compound & symmetry & system & theory & remark & Voronoi spin population of the atom [electrons] \\
\hline
4H-SiC & P63mc & C on Si's site next to Mg on Si's site, 4H polytype, charge +1, spin 3/2, on the hexagonal site of Si and the quasi-cubic site of Si, about Cs symmetry, nucleus: Si with 4 C at 1.85 to 1.88 Å, 1.85 Å from the atom with the most spin, mean of 2 alike & PBEsol on HSE06 geometries & - & 0.027 \\
c-silicon & - & Se on a lattice site next to Se on a lattice site, charge +1, spin 1/2, about D3d symmetry, nucleus: Si with 4 Si at 2.35 to 2.36 Å, 3.86 Å from the atom with the most spin, mean of 6 alike & DD-PBE0 on HSE06 geometries & probably depends on the cell's size; sensitive to the k-mesh & 0.006 \\
monoclinic HfO2 & P21/c & Lu on Hf's site, charge 0, spin 1/2, about C1 symmetry, nucleus: Hf with 7 O at 2.04 to 2.20 Å, 2.11 Å from the atom with the most spin & DD-PBE0 on HSE06 geometries & a lower, rearranged state exists & -0.015 \\
A-type lanthana & - & substitutional Mn on the La site, charge -1, spin 5/2, about C3v symmetry, nucleus: La with 7 O at 2.39 to 2.73 Å, 5.83 Å from the atom with the most spin, mean of 3 alike & DD-PBE0 on HSE06 geometries & - & 0.001 \\